PET-MAD-S 1.6 (machine-learned potential) run on Ga₇P₆As (space group R3m), shear strain of +2.25% between the [0001] and [11̄00] directions finished: total energy per atom referenced to zero strain = 1.373 meV atom⁻¹, shear stress τ = 0.962 GPa
SevenNet-l3i5 (machine-learned potential) run on Pb2GeS3 (space group P-3m1), -1.2% biaxial strain in the (0001) plane finished: total energy per atom referenced to zero strain = 1.764 meV atom⁻¹, average in-plane stress (σxx + σyy)/2 (tensile > 0) = -0.952 GPa
DFT-PBEsol run on silicon(IV) oxide (space group Ima2), biaxial ε∥ = -1.2%, (001) plane finished: total energy per atom referenced to zero strain = 2.189 meV atom⁻¹, average in-plane stress (σxx + σyy)/2 (tensile > 0) = -1.226 GPa
DFT-PBE run on Ba₂ZrPbO₆ (space group P4/mmm), biaxial ε∥ = -1%, (110) plane finished: total energy per atom referenced to zero strain = 2.850 meV atom⁻¹, average in-plane stress (σxx + σyy)/2 (tensile > 0) = -2.823 GPa
DFT (LDA) run on TlInS2-II (space group R-3m), +2.25% shear strain between [0001] and [11-20] finished: total energy per atom referenced to zero strain = 1.091 meV atom⁻¹, shear stress τ = 0.679 GPa
DFT (LDA) run on TiSi₂O₆ (space group C222), biaxial ε∥ = +1%, (001) plane finished: total energy per atom referenced to zero strain = 0.961 meV atom⁻¹, average in-plane stress (σxx + σyy)/2 (tensile > 0) = 1.033 GPa
DFT-PBEsol run on In₂Al₃As₅ (space group I4̄m2), shear strain of +1.5% between the [100] and [001] directions finished: total energy per atom referenced to zero strain = 0.760 meV atom⁻¹, shear stress τ = 0.653 GPa
PET-OMat-S (machine-learned potential) run on NbV₂In (space group Ama2), biaxial ε∥ = -0.75%, (001) plane finished: total energy per atom referenced to zero strain = 1.151 meV atom⁻¹, average in-plane stress (σxx + σyy)/2 (tensile > 0) = -1.457 GPa
DFT (LDA) run on Sn3PbSe2Te2 (space group I4/mmm), +3% biaxial strain in the (001) plane, other dimensions held finished: total energy per atom referenced to zero strain = 21.46 meV atom⁻¹, average in-plane stress (σxx + σyy)/2 (tensile > 0) = 3.859 GPa
CHGNet 0.3.0 (machine-learned potential) run on Ge₃Si₅ (space group Amm2), +4.5% (001) biaxial strain, out-of-plane dimension fixed finished: total energy per atom referenced to zero strain = 29.27 meV atom⁻¹, average in-plane stress (σxx + σyy)/2 (tensile > 0) = 4.952 GPa
GFN1-xTB (tight binding) run on SnGeSi₆ (space group R3m), biaxial ε∥ = +2.4%, (0001) plane finished: total energy per atom referenced to zero strain = 12.42 meV atom⁻¹, average in-plane stress (σxx + σyy)/2 (tensile > 0) = 3.505 GPa
MACE-MPA-0+D3(BJ) (machine-learned potential) run on Ca₅As₃H (space group P6₃/mcm), biaxial ε∥ = +1%, (0001) plane finished: total energy per atom referenced to zero strain = 2.011 meV atom⁻¹, average in-plane stress (σxx + σyy)/2 (tensile > 0) = 1.417 GPa